Computed values

According to DFT-PBE, Al substituting for Si in Sn3GeSi2N8 [C2] (1 in 4) has a computed gap between filled and empty levels of 0.000 eV.